According to r²SCAN, MgPtAl4 (Cmcm) has an interband ε2 (0.5 eV) of 97, an interband ε2 (0.75 eV) of 56, an interband ε2 (1 eV) of 45, an interband ε2 (1.25 eV) of 32, an interband ε2 (1.5 eV) of 29 and an interband ε2 (2 eV) of 28.

According to r²SCAN, YMg$_{2}$Si$_{2}$ (yttrium magnesium silicide) (#123) has an interband ε2 (0.5 eV) of 36, an interband ε2 (0.75 eV) of 26, an interband ε2 (1 eV) of 22, an interband ε2 (1.25 eV) of 16, an interband ε2 (1.5 eV) of 15 and an interband ε2 (2 eV) of 19.

At the r²SCAN level, the Y-Ag-Ga compound Y$_{5}$AgGa$_{2}$ (#140) shows an interband ε2 (3 eV) of 6.1 and an interband ε2 (5 eV) of 7.4.

At the r²SCAN level, Ru1 Si4 Zn1 (I4/mcm) shows an interband ε2 (0.5 eV) of 8.8, an interband ε2 (0.75 eV) of 5.6, an interband ε2 (1 eV) of 6.7, an interband ε2 (1.25 eV) of 13, an interband ε2 (1.5 eV) of 21 and an interband ε2 (2 eV) of 26.